Computed values

amorphous In-Ga oxide (In:Ga = 1:5), O atom (bonded to 3 Ga; to 1 In and 2 Ga without the defect; 2.10 Å from the defect) at an O vacancy holding one H (charge -1; as H on metal; the missing O was bonded to 3 Ga; nearest metals Ga at 1.8 Å, Ga at 1.8 Å, Ga at 2.6 Å, Ga at 3.4 Å and Ga at 3.5 Å) by LAK on r2SCAN geometries (remark: such values missed their lab check; a learned potential made the glass; metals trap two of the electrons, and in HSE06 such forms are almost never as stable as charge +1; includes a lasting rearrangement of the glass) => NQCC C_Q for ¹⁷O 4.22 MHz
hydroxylated (0001) surface of wurtzite ZnO with 5.6 bridging OH groups per nm², Zn atom (in HOZn; bonded to O, and to 2 O of the surface) of the adsorbed product of the step O-ZnEt* + OH → O-Zn(OH)* + Et (earlier: ZnEt2 binds at O-H and loses Et as C2H6), adsorption density 0.92 nm⁻² by PBEsol ΔSCF on r2SCAN+rVV10 geometries (remark: its lab check passed, but had no case like this; the slab has an unscreened polarization field; the slab's own field lowers the top's lines by roughly 0.2 eV against the substrate's; the product may have lower forms) => Zn 2p3/2 chemical shift referenced to the substrate's own Zn 2p3/2 line 0.85 eV
H interstitial in an amorphous In-Ge mixed oxide (In:Ge = 5:1 by moles of metal), number of atoms: 155, sample index: 5 by HSE06 (relaxed in HSE06) (remark: a learned potential made the glass; not checked against measurements; the RPA puts such levels lower in energy) => (+1/-1) transition level below the conduction band minimum (most stable site for each charge state, hydride only for charge -1) -1.13 eV, defect level +1/-1 below E_C (positive = below the CBM), with each charge state at its minimum-energy site -0.61 eV
SnH3Cl + H2 → SnH4 + HCl (gas-phase protonolysis) by transition-state theory with Eckart tunneling on r2SCAN-D4//ωB97X-D3(BJ) (remark: the same calculation in ωB97M-V missed its lab check on rates) => log10(k_∞/cm³ molecule⁻¹ s⁻¹) at 100 °C -35.9, log10(k_∞/cm³ molecule⁻¹ s⁻¹) at 200 °C -30.7, log10(k_∞/cm³ molecule⁻¹ s⁻¹) at 300 °C -27.3, log10(k_∞/cm³ molecule⁻¹ s⁻¹) at 400 °C -24.9
reaction 3 MoF5(g) + 6 SiH3CH3(g) → Mo3Si(s) + 5 SiF3CH3(g) + 9 H2(g) + CH3(g) by optB88-vdW//rev-vdW-DF2 (remark: this method missed its lab check, putting depositions too far uphill) => electronic contribution to the reaction energy -17.26 eV, Gibbs reaction energy at 200 °C, all gases at 1 bar each -19.86 eV, Gibbs reaction energy at 300 °C, all gases at 1 bar each -20.34 eV, Gibbs reaction energy at 400 °C, all gases at 1 bar each -20.84 eV
bare Pt(111), ordered monolayer of the carboxylic acid C19H38O2 (R-COOH → RCOO* + ½ H2, R = octadecyl), 4.28 molecules per nm², 2 per cell by BEEF-vdW on rev-vdW-DF2 geometries (remark: this kind of calculation missed its lab check; such changes were mostly too negative) => work function change upon coating -1.83 eV
monoclinic ZrO2 (#14), Os_Zr center, charge -1, spin 1/2, about C1 symmetry, nucleus: O with 1 Os at 2.02 Å and 2 Zr at 2.04 to 2.09 Å, 2.02 Å from the atom with the most spin by r2SCAN on HSE06 geometries (remark: in a test radical the isotropic part was over 25% off the all-electron value) => ¹⁷O isotropic hyperfine coupling constant -4.10 MHz, A_dip(¹⁷O) (A∥ = A_iso + 2A_dip) -5.16 MHz
bare amorphous InGaZnO4, band of the symmetric C-H stretch of CH3 bonded to Al (one mode per cell) at the reacting site after the step AlMe2* → AlMe* + Me* (earlier: AlMe3 monomer dissociates at its bond to Me), 1.2 nm² cell by GGA-PBEsol (remark: such values missed their lab check in r2SCAN+rVV10; one small patch, and a learned potential made the glass; the product may have lower forms) => harmonic vibrational wavenumber ν̃ 2945 cm^-1
P at the (114)[1-10] Σ9 STGB of bcc W, solute coverage 1.17 atoms/nm² by RPBE (remark: the same calculation in r2SCAN missed its lab check) => solute segregation energy from its most stable site in bulk W to the most favourable segregation site (negative for exothermic segregation) -2.75 eV
aqueous conversion of [TiF2(OH)(H2O)3] (octahedral, doublet) to [TiF2(OH)(H2O)2] (trigonal bipyramidal, doublet), H₂O(l) used to balance the equation by LC-ωPBE-D3(BJ)/SMD//B3LYP-D4 with no outer waters (remark: not checked against measurements) => ΔG°(25 °C) 5.2 kJ/mol
shorted FeCAP made of (001)-oriented Pca21 Hf0.5Zr0.5O2 and Mo(110) electrodes, abrupt single-domain model, ordered alloy of 8 cation layers, bcc Mo coherently strained to the film, cubic fluorite as the polarization reference, full Sc substitution of the terminal cations and 1/2 O vacancies per terminal cation at the top interface, polarized upward by r2SCAN+rVV10 (remark: not checked against measurements; the film became distorted at an interface) => out-of-plane polarization change ΔP_z from cubic fluorite to the film-center structure at zero field 47.2 μC/cm², D (mid-film) 45.4 μC/cm², out-of-plane lattice strain in the center of the film relative to bulk under the same in-plane strain 0.2 %, avg. out-of-plane polar cation–anion offset (bulk) 0.29 Å
Rh (#225), brittle cleavage along a (111) sheet of Sb solutes occupying Rh lattice sites, 1 Sb per 4 primitive in-plane unit cells (planar density 4.0 × 10¹⁴ cm⁻²), electrically neutral cell, cleaved between layers initially 2.19 Å apart, Sb on the relaxed fracture surface by r2SCAN meta-GGA => vacuum work function (of the face with Sb) 4.7 eV
zinc-blende GaAs (F-43m), Ga on As's site next to N on As's site, charge -2, atom: As with 4 Ga at 2.42 to 2.57 Å, 3.9 Å from the defect by r2SCAN meta-GGA => net Bader charge on As in the ground state -0.68 e, change in As Bader charge relative to the perfect crystal -0.01 e
α-Al2O3 (#167), Zn_Al-Zn_Al associate, charge -1, spin 1/2, about C1 symmetry, nucleus: O with 2 Al at 1.86 to 1.96 Å and 2 Zn at 1.96 to 2.08 Å, with the most spin by PBEsol on HSE06 geometries (remark: HSE06, which gave the structure, may spread the hole too far) => ¹⁷O isotropic hyperfine coupling constant -15.9 MHz, A_dip(¹⁷O) (A∥ = A_iso + 2A_dip) -50.3 MHz, nuclear quadrupole coupling constant of ¹⁷O -6.83 MHz, atomic spin population (Voronoi partitioning) 0.309 electrons
InAl3P4 (P-43m), Si on In's site, an ordered alloy, with the pure elements as reservoirs by r2SCAN with HSE06 band edges (remark: not checked against measurements) => formation energy for E_F in the middle of the band gap 0.33 eV, thermodynamically stable charge state at E_F = E_VBM + E_g/2 1 e
aqueous cleavage of the Si-O bond of Si(CH3)2-O in the ring Si(CH3)2O(SiH2O)3 (a cluster model of a low-k organosilicate) by water, +3 explicit H2O, pure H2O, direct, no adduct by PBE0-D3(BJ)/SMD//B3LYP-D4 (remark: this method missed its lab check) => ΔG‡ at 25 °C (maximum rise in G from the reactants or any prior minimum) 128.4 kJ/mol, log10(k_Eyring/s⁻¹) per bond at 25 °C in pure water -9.7